{"formula": "Li2ZnIn2Se4S", "sg": "Cm", "xc": "PBEsol", "total (electronic + ionic) dielectric constant": 9.6}